Calculated properties

| compound | space group | case | method | remark | result |
|---|---|---|---|---|---|
| amorphous oxide of In and Zn in the atomic ratio 2:1 | - | O atom (bonded to 2 In and 2 Zn; 3.33 Å from the defect) at interstitial H (charge -1; as H on metal; nearest metals In at 1.9 Å, In at 2.0 Å, Zn at 2.5 Å, Zn at 2.8 Å and In at 3.0 Å) | r2SCAN | not checked against measurements; a learned potential made the glass; usually not the lowest form at this charge; without the cell's charged background, about 0.2 eV higher per unit of positive charge; with the core hole its sign may differ | initial-state O 1s core-level shift (CLS) from the mean O binding energy in the defect-free film -0.19 eV; O 1s binding energy shift in the initial-state approximation, relative to the same atom without the defect -0.03 eV |
| NF₃ on the bare GaAs(110) surface | - | 0.74 intact molecules per nm² | ωB97M-V//r²SCAN+rVV10 | the same calculation in r2SCAN+rVV10 missed its lab check; at best metastable, as a reacted form is lower in r2SCAN+rVV10 | E_ad (negative values indicate attraction to the surface) -0.26 eV |
| amorphous Ga2O3 | - | Ga atom (bonded to 5 O; 3.62 Å from the defect) at interstitial H (charge -1; as H on metal; nearest metals Ga at 1.7 Å, Ga at 1.8 Å, Ga at 2.6 Å, Ga at 2.9 Å and Ga at 3.2 Å) | HSE06 on r²SCAN geometries | such values missed their lab check; a learned potential made the glass; usually not the lowest form at this charge | NQCC C_Q for Ga-71 20.3 MHz |
| AlCl adsorbed on AlCl-covered Rh(111) (initial coverage 9.9 per nm²) | - | simulation cell of 1.01 nm² in the surface plane | r²SCAN+rVV10//rev-vdW-DF2 | the same calculation in rev-vdW-DF2 missed its lab check on clean surfaces; the layer rearranges into a higher form than its reference, and a lower one may exist; the slab's lower magnetic state isn't used | adsorption energy, with more negative values meaning stronger binding -1.77 eV; weakening of adsorption relative to the clean surface (positive if weaker) 2.10 eV |
| cubic niobium monocarbide | No. 225 | vacancy-mediated migration of Zr, Nb sublattice, paired with V_Nb, rich limits at the elemental references or the onset of spontaneous vacancy formation, other compounds not considered | optB86b-vdW on r²SCAN geometries | the same calculation in r2SCAN missed its lab check; diffusion in real samples may be far faster | diffusion activation energy at the equilibrium vacancy concentration under Nb-rich conditions 8.66 eV; diffusion activation energy at the equilibrium vacancy concentration under C-rich conditions 8.53 eV |
| interfacial S in the Mo(110)/Ta-TaN(0001) coincidence interface (Ta-terminated TaN, WC structure type) | - | substituting for Mo 0.9 Å from the interface plane, one solute atom per 1.05 nm², matched at 15:14 surface cells, rotated by 0.4°, TaN strained by 1.4% and -0.7% | r2SCAN | not checked against measurements; an idealized interface, with no sites tried inside the TaN | segregation energy relative to a substitutional site in bulk Mo (negative = favorable segregation) -0.79 eV |
| α-cristobalite SiO₂(101) with 4.9 × 10¹⁴ NH₂ cm⁻² | - | etch step (*O)Si(OH)3 + H2O(g) → *OH + Si(OH)4(g) (H2O breaking the last Si-O back bond; once the site has reacted with 2 H2O), periodic slab with a lateral area of 1.63 nm² | r²SCAN+rVV10 | not checked against measurements; the surface is metastable, as it has a lower form | adsorption energy E_ads before reaction (negative = exothermic) -0.75 eV; relative energy of the separated products (separated reactants = 0) 0.68 eV; reaction energy from separated reactants to adsorbed products -0.69 eV; desorption energy of the gas-phase product 1.36 eV |
| bixbyite indium(III) oxide | No. 206 | Bi-for-In substitution (BiIn), In site with C2 symmetry, charge state +2 | HSE06 | - | on-site force constant of Bi along the softest direction 27.9 eV/Å²; intermediate principal value of the onsite force-constant tensor Φ_ii of the bismuth atom 30.9 eV/Å²; on-site force constant of Bi along the stiffest direction 34.4 eV/Å² |
| anosovite-type tantalum(V) nitride | - | Ba-for-Ta substitution (BaTa), at the 4c position, 6 × N at ⟨d⟩ = 2.08 Å | DD-RSH-CAM | - | (+/3-) transition level above the valence band 1.42 eV; (+/3-) transition level below the conduction band 0.89 eV |
| one Zn atom adsorbed on clean p(2×2)-reconstructed Si(100) with asymmetric dimers | - | adsorbed without reacting with the surface | PBEsol | the same calculation in r2SCAN+rVV10 missed its lab check | adatom adsorption energy vs. free atom, sign chosen so that positive means bound 1.39 eV |
| amorphous 3:2:1 indium-gallium-zinc oxide | - | O atom (neighbours In at 2.18 Å (which has 5 O), In at 2.26 Å (6 O), In at 2.28 Å (6 O), In at 2.32 Å (5 O); 2.53 Å from the defect) at an O vacancy (charge +2; the missing O was bonded to 4 In; nearest metals In at 2.3 Å, In at 2.4 Å, In at 2.6 Å, In at 2.7 Å and Ga at 3.3 Å) | HSE06 on r²SCAN geometries | such values missed their lab check; a learned potential made the glass; the structure isn't a minimum in HSE06 | ¹⁷O C_Q 4.83 MHz; quadrupole asymmetry parameter η 0.20 |
| protonolysis reaction TaHI₄(g) + H₂(g) → TaH₂I₃(g) + HI(g) | - | - | ωB97X-D3(BJ) | - | reaction entropy change ΔS at 298 K and a pressure of 1 bar 34.9 J/(mol K); zero-point vibrational energy contribution to the heat of reaction 5.0 kJ mol⁻¹ |
| gaseous AsH2(NHMe) | - | name: (methylamino)arsine | binary-encounter-Bethe (BEB) theory on G0W0 levels//ωB97X-D3(BJ) | not checked against measurements | total ionisation cross section σ_ion for 10 eV electrons 0.0916 Å²; total ionisation cross section σ_ion for 12 eV electrons 0.731 Å²; total ionisation cross section σ_ion for 15 eV electrons 1.97 Å²; total ionisation cross section σ_ion for 20 eV electrons 4.41 Å²; total ionisation cross section σ_ion for 30 eV electrons 7.78 Å²; total ionisation cross section σ_ion for 50 eV electrons 10.2 Å² |
| gaseous InCl2(OtBu) | - | name: (tert-butoxo)dichloroindium | G0W0@ωB97X-D3(BJ)//ωB97X-D3(BJ) | not checked against measurements | E_B of occupied level 14 (numbered from the HOMO, degenerate levels grouped) 22.8 eV; E_B of occupied level 15 (numbered from the HOMO, degenerate levels grouped) 24.1 eV; E_B of occupied level 16 (numbered from the HOMO, degenerate levels grouped) 24.6 eV; E_B of occupied level 17 (numbered from the HOMO, degenerate levels grouped) 25.9 eV; E_B of occupied level 18 (numbered from the HOMO, degenerate levels grouped) 26.0 eV; E_B of occupied level 19 (numbered from the HOMO, degenerate levels grouped) 26.2 eV |
| orthorhombic ordered Mg₀.₅Zn₀.₅O | No. 26 | F in an interstitial position (Fᵢ), chemically ordered alloy | DD-RSH-CAM | the guest may have taken a host atom's site | closest fluorine–magnesium distance, charge state +1 2.02 Å |
| sinoite (disilicon dinitride oxide) | - | Mn-for-Si substitution (MnSi), charge +1, spin 1, about C1 symmetry, nucleus: Si with 1 O at 1.61 Å and 3 N at 1.71 to 1.76 Å, 3.12 Å from the atom with the most spin | HSE06 | - | spin density integrated over the atom's Voronoi cell 0.009 electrons; s contribution to the site's PAW-sphere spin magnetisation 0.002 electrons; net p-electron spin within the atom's projector augmented-wave sphere 0.004 electrons; atomic d spin population ρ_d (PAW sphere) 0.002 electrons |
| short-circuited Mo(110)/wurtzite Al₀.₆₇Sc₀.₃₃N(0001)/Mo(110) capacitor | - | 8 cation planes thick, ordered alloy with zigzag chains of the rarer cation, bcc Mo strained to fit the film, abrupt single-domain model, with Ta in place of the metal of the electrode's first plane at its top interface, polarized away from the top interface, planes counted from the interface that the polarization points away from | r²SCAN+rVV10 | not checked against measurements | mean net Bader charge on the cations of cation layer 7 2.22 e; mean net Bader charge on the cations of cation layer 8 2.03 e |
| cubic tantalum metal | No. 229 | randomly distributed substitutional Zr on Ta sites, N_defects/N_sites = 3.0/100, static ions, directional average | LDA + Kubo-Greenwood on PBEsol geometries | spin-orbit coupling, which is left out, would probably raise it | residual resistivity ρ_0 2.6 μΩ-cm; ρ_res/c (c = defect concentration) 0.87 μΩ cm per % of sites |
| the reaction Ir(C2H4)2(Cp)* → Ir(cyclo[CCHCHCHCH])(C2H4)2* + H* on Ir(111) precovered with 5.0 O per nm² | - | 1.61 nm² cell | harmonic transition-state theory on rev-vdW-DF2 | this method missed its lab check on clean surfaces' barriers; the barrier may be too low, as DFT didn't follow the whole path; no saddle, as the path falls straight to the products; may be too fast, as any rise to the separated fragments isn't counted | log10 of the rate constant of the forward reaction in s⁻¹ at 200 °C 12.0; log10 of the rate constant of the forward reaction in s⁻¹ at 300 °C 12.0; log10 of the rate constant of the forward reaction in s⁻¹ at 400 °C 12.1 |
| single adatom of Zn at a step of type A (square microfacet) on Re(0001) | - | - | RPBE | - | ΔE(terrace → step foot) -0.549 eV |
| hydroxylated (-111) surface of monoclinic ZrO₂ with 4.5 bridging OH groups per nm² | - | O atom (in C6H17HfN2O; bonded to H and Hf, and to Zr of the surface) of the adsorbed product of the step O-Hf(NEtMe)3* + H2O → O-Hf(NEtMe)2(OH)* + HNEtMe (earlier: Hf(NEtMe)4 binds at O-H and loses NEtMe as HNEtMe), adsorbate coverage of 0.75 per nm² | r²SCAN ΔSCF on r²SCAN+rVV10 geometries | not checked against measurements; the product may have lower forms | E_B(O 1s) − E_B(O 1s of O bonded to 2 H in gas-phase H₂O) -3.12 eV; initial-state term of ΔE_B(O 1s) relative to O attached to 2 H in H₂O gas 0.18 eV; screening term in ΔE_B(O 1s) relative to O bound to 2 H in H₂O(g) -3.30 eV |
| AlAs (F-43m) at a substitutional Si doping level of 6.8×10²⁰ cm⁻³ (Al-site dopant fraction x = 3.12%) | - | neutral dopants on a regular lattice, r2SCAN cell of the dopant-free crystal, SOC off | r2SCAN | the same calculation in HSE06 missed its lab check | calculated change in E_g with doping (host-like valence edge to host-like conduction edge) -0.026 eV |
| Ti(CH₃)Cl₃* on Al-terminated Al₃Ti(110) precovered by CH₃CH(CH₂)CH₃* at 3.6 nm⁻² | - | simulation cell of 1.4 nm² in the surface plane | RPBE//rev-vdW-DF2 | the same calculation in rev-vdW-DF2 missed its lab check on clean surfaces; it binds differently on the clean surface | weakening of adsorption relative to the clean surface (positive if weaker) 1.23 eV |
| interstitial F near the interface of amorphous SiO2 on amorphous InGaZnO4 | - | 1.7 Å into the amorphous InGaZnO4 from interface 2, bonded to 1 Ga + 1 Zn at charge +1, bonded to 1 In + 1 Zn at charge -1 | HSE06 | one site in one model; the defect moves or rebonds away from this site | total spin moment in charge state +1 0.00 μ_B; nearest-neighbour distance of the F atom (F–Ga), q = +1 1.886 Å; IAO atomic charge of F for the defect in charge state +1 -0.62 e |
| ZrN | Fm-3m | Ir migration by the vacancy mechanism, on Zr's site, paired with a vacancy of Zr | r2SCAN | not checked against measurements; activation energies built on it missed their lab check | E_m (3D) 2.60 eV; energy of the highest solute–vacancy exchange transition state above the lowest-energy solute–vacancy pair 2.60 eV |
| Mg/Pd(100) (single adatom) | - | - | transition-state theory on PBEsol | the same calculation in r2SCAN+rVV10 missed its lab check on barriers | Γ_hop per path in the easiest direction at 25 °C 72 s⁻¹; Γ_hop per path in the easiest direction at 100 °C 11000 s⁻¹; Γ_hop per path in the easiest direction at 250 °C 3.4e+06 s⁻¹; Γ_hop per path in the easiest direction at 400 °C 8.1e+07 s⁻¹ |
| amorphous oxide of In and Zn in the atomic ratio 1:5 | - | Zn atom (bonded to 4 O; 2.40 Å from the defect) at interstitial H (charge -1; as a hydroxyl; nearest metals Zn at 2.4 Å, Zn at 2.4 Å, Zn at 2.4 Å, Zn at 2.6 Å and Zn at 2.7 Å) | LAK on r²SCAN geometries | such values missed their lab check; a learned potential made the glass; metals trap two of the electrons, and in HSE06 such forms are almost never as stable as charge +1; includes a lasting rearrangement of the glass; the sign means little, as η is near 1 | C_Q (e²qQ/h) of ⁶⁷Zn 23.3 MHz |
| orthorhombic Cu₃Al | No. 59 | isolated [100] nanowire with a diameter of 0.76 nm, made, a shorter than b, 16 atoms per repeat, as Al₄Cu₁₂ | r2SCAN | not checked against measurements | energy per atom relative to the bulk crystal at 0 K 0.707 eV atom⁻¹; excess energy per unit nominal surface area at 0 K 1.80 J m⁻² |
| tetragonal tantalum trialuminide | No. 139 | D0₂₂, shear (110)/[1-11], all other stress components relaxed | r2SCAN | - | elastic strain energy per atom at a shear strain of 1.4% 1.0 meV/atom; elastic strain energy per atom at a shear strain of 3.5% 6.3 meV/atom; elastic strain energy per atom at a shear strain of 7% 24.7 meV/atom; elastic strain energy per atom at a shear strain of 10.5% 54.3 meV/atom; elastic strain energy per atom at a shear strain of 14% 93.0 meV/atom; elastic strain energy per atom at a shear strain of 17.5% 137.9 meV/atom |
| substitutional Mn on a Ti site at the C54 TiSi₂(001)/bcc Ta(110) coincidence interface | - | 1 solute atom per 1.18 nm², 6:15 surface cell match, 10.7° rotation, Ta strained by 1.6% and 0.2%, a < b < c setting | RPBE | the same calculation in r2SCAN missed its lab check; an idealized interface, with no sites tried inside the Ta; the conductor would break within itself first | ΔW_sep per solute atom (Rice-Wang), solute on the TiSi₂ fracture surface, negative for embrittlement -0.06 eV |
| orthorhombic nickel monosilicide | No. 62 | randomly distributed substitutional Mo on Ni sites, Ni-site fraction 12%, overall site fraction 6.2/100 | r²SCAN on PBEsol geometries | a cell changed shape, which a film might not allow | rough proportion of the projected density of states (PDOS) at the Fermi energy due to nickel 65 %; rough proportion of the projected density of states (PDOS) at the Fermi energy due to silicon 15 %; rough proportion of the projected density of states (PDOS) at the Fermi energy due to molybdenum 21 % |
| single Sc_Si defect in the first atomic layer of Co/Si-terminated CoSi(100) | - | - | BEEF-vdW on rescaled rev-vdW-DF2 geometries | the same calculation in rev-vdW-DF2 missed its lab check on pure metals | seg. energy (ref. like site at depth 4.4 Å, negative favors this site) -1.10 eV |